Computed values

[r²SCAN+rVV10//rev-vdW-DF2] SiH4 adsorbed on Rh(111) precovered with 9.9 Si per nm², 1.01 nm² cell (remark: the same calculation in rev-vdW-DF2 missed its lab check on clean surfaces; the slab's lower magnetic state isn't used): energy of adsorption (negative = exothermic) = -0.25 eV
[r²SCAN+rVV10//rev-vdW-DF2] PF3 adsorbed on Ru(0001) precovered with 7.5 O per nm², 1.59 nm² cell (remark: the same calculation in rev-vdW-DF2 missed its lab check on clean surfaces): energy of adsorption (negative = exothermic) = -2.03 eV
[r²SCAN+rVV10] HF on an otherwise clean Mo(110) surface, 0.89 intact molecules per nm² (remark: this method missed its lab check; at best metastable, as a reacted form is lower in r2SCAN+rVV10): adsorption energy, defined as E(adsorbate/surface) − E(surface) − E(free adsorbate) = -0.41 eV
[RPA+rSE@PBEsol//r²SCAN+rVV10] α-cristobalite SiO2(101) with 4.9 F per nm² and adsorbed NH3, 0.61 intact molecules per nm² (remark: not checked against measurements): adsorption energy, defined as E(adsorbate/surface) − E(surface) − E(free adsorbate) = -0.30 eV
[ωB97M-V//r²SCAN+rVV10] pyrrole adsorbed on hydroxylated monoclinic HfO2(-111), with 2.3 terminal OH and 2.3 bridging OH per nm², 0.76 intact molecules per nm² (remark: not checked against measurements): adsorption energy, defined as E(adsorbate/surface) − E(surface) − E(free adsorbate) = -1.06 eV
[RPBE//rev-vdW-DF2] F* on Ir(111) with 3.9 pre-adsorbed CO* per nm², surface cell area 1.03 nm² (remark: the same calculation in rev-vdW-DF2 missed its lab check on clean surfaces): energy of adsorption (negative = exothermic) = -3.09 eV, adsorption energy difference from the bare surface (positive if weaker) = 0.10 eV
[ωB97M-V//r²SCAN+rVV10] O2 on a Ge(100)-(2×1) slab whose dimer atoms each carry one H, 0.78 intact molecules per nm² (remark: not checked against measurements; at best metastable, as a reacted form is lower in r2SCAN+rVV10; a bond of the surface opens): adsorption energy, defined as E(adsorbate/surface) − E(surface) − E(free adsorbate) = -1.18 eV
[r²SCAN+rVV10//rev-vdW-DF2] CH3CHCCCH2/RuSi(110) (CsCl-type, Ru/Si-terminated) (remark: the same calculation in rev-vdW-DF2 missed its lab check): energy of adsorption (negative = exothermic) = -2.74 eV, formation energy (reference species: CH4(g), H2(g)) = 5.54 eV
[RPBE-D3//r²SCAN+rVV10] SiCl4 on Si(111) terminated by one OH group per surface Si atom, 0.87 intact molecules per nm² (remark: not checked against measurements; an idealized termination): adsorption energy, defined as E(adsorbate/surface) − E(surface) − E(free adsorbate) = -0.33 eV
[optB88-vdW//rev-vdW-DF2] SiI4 adsorbed on C54-TiSi2(111) with Si termination (remark: the same calculation in rev-vdW-DF2 missed its lab check): energy of adsorption (negative = exothermic) = -0.88 eV, formation energy E_f with respect to gaseous HI, SiH4 and H2 = -3.62 eV
[rev-vdW-DF2] SiH2F2 adsorbed on W(110) (remark: this method missed its lab check): energy of adsorption (negative = exothermic) = -2.27 eV, formation energy E_f with respect to gaseous HF, SiH4 and H2 = -4.74 eV
[r²SCAN+rVV10] MoO2Cl2/monolayer MoS2, freestanding, 0.72 intact molecules per nm² (remark: not checked against measurements): adsorption energy, defined as E(adsorbate/surface) − E(surface) − E(free adsorbate) = -0.41 eV
[r²SCAN+rVV10] Hf(NMe2)4 adsorbed on β-Si3N4(0001) with 6.0 OH and 6.0 NH per nm², 0.67 intact molecules per nm² (remark: not checked against measurements; the surface is metastable, as it has a lower form; at best metastable, as a reacted form is lower in r2SCAN+rVV10): adsorption energy, defined as E(adsorbate/surface) − E(surface) − E(free adsorbate) = -1.04 eV
[RPBE-D3//r²SCAN+rVV10] ZrI4 adsorbed on the hydroxylated α-Al2O3 (0001) surface (15.3 bridging OH nm⁻²), 0.73 intact molecules per nm² (remark: not checked against measurements): adsorption energy, defined as E(adsorbate/surface) − E(surface) − E(free adsorbate) = -2.53 eV
[vdW-DF2] NH3 adsorbed on a bare ZrN(100) slab, 0.73 intact molecules per nm² (remark: the same calculation in r2SCAN+rVV10 missed its lab check; the program warned about an electronic state): adsorption energy, defined as E(adsorbate/surface) − E(surface) − E(free adsorbate) = -0.93 eV
[vdW-DF2] NH3 adsorbed on TiN(111) with a full monolayer of NH at the next N lattice sites, 1.08 intact molecules per nm² (remark: not checked against measurements; an idealized termination): adsorption energy, defined as E(adsorbate/surface) − E(surface) − E(free adsorbate) = -0.20 eV
[rev-vdW-DF2//r²SCAN+rVV10] TiCl4 on the bare surface of amorphous InGaZnO4, 0.86 intact molecules per nm² (remark: not checked against measurements; one small patch, and a learned potential made the glass): adsorption energy, defined as E(adsorbate/surface) − E(surface) − E(free adsorbate) = -2.57 eV
[rev-vdW-DF2] phenol adsorbed on bare Cu(111), 1.14 intact molecules per nm² (remark: the same calculation in r2SCAN+rVV10 missed its lab check): adsorption energy, defined as E(adsorbate/surface) − E(surface) − E(free adsorbate) = -0.70 eV
[HSE06-D3//r²SCAN+rVV10] AlMe2Cl adsorbed on fluorinated β-Ga2O3(010), with 2.9 terminal F and 8.7 bridging F per nm², 0.73 intact molecules per nm² (remark: not checked against measurements; counts from the monomer, though the vapour can be largely dimers; the surface is metastable, as it has a lower form; at best metastable, as a reacted form is lower in r2SCAN+rVV10): adsorption energy, defined as E(adsorbate/surface) − E(surface) − E(free adsorbate) = -2.30 eV
[HSE06-D3//r²SCAN+rVV10] O adatom on GaN(0001) with 0.75 ML OH and 0.25 ML H2O (per top-layer Ga atom), adsorbate surface density 0.95 × 10¹⁸ m⁻² (remark: not checked against measurements; the slab has an unscreened polarization field; the surface is metastable, as it has a lower form; a bond of the surface opens): adsorption energy, defined as E(adsorbate/surface) − E(surface) − E(free adsorbate) = -1.78 eV, E_ad referenced to 0.5 O2 = 0.93 eV
[r²SCAN+rVV10] Hf(NMe2)4 adsorbed on bare cubic TaN(100), distorted, 0.65 intact molecules per nm² (remark: this method missed its lab check; the thin slab distorts; the surface is metastable, as it has a lower form): adsorption energy, defined as E(adsorbate/surface) − E(surface) − E(free adsorbate) = -4.03 eV
[RPBE//rev-vdW-DF2] HF surface species on an Al3Ta(110) slab with aluminum termination (remark: the same calculation in rev-vdW-DF2 missed its lab check): energy of adsorption (negative = exothermic) = -0.17 eV
[rev-vdW-DF2] Ru(acac)2(CO)2 adsorbed on Al-terminated RuAl(100) precovered with 1.9 acac per nm², 1.61 nm² cell, acac: acetylacetonate (remark: this method missed its lab check on clean surfaces): energy of adsorption (negative = exothermic) = -3.24 eV, adsorption energy difference from the bare surface (positive if weaker) = 0.83 eV
[RPBE//rev-vdW-DF2] CH3CH2CH3 on the (111) surface of nickel (remark: the same calculation in rev-vdW-DF2 missed its lab check): energy of adsorption (negative = exothermic) = 0.23 eV, formation energy (reference species: CH4(g), H2(g)) = 1.84 eV